We ran LDA on orthorhombic CoCrCuS4 (space group P222, No. 16) (remark: doubtful) and found that its E_mix (ref. Cu2CrS4 and Co2CrS4, both P-42m) is 31.84 meV/atom.
We ran HSE06 on monoclinic ordered MnCo4Al0.5In2.5 (space group P2/m, No. 10) and found that its DOS near EF (about ±0.4 eV) is 0.348 states/eV per atom, its spin polarisation of the electronic states near the Fermi level is -33.22 % and its largest local spin magnetic moment μ_spin is 4.000 Bohr magnetons.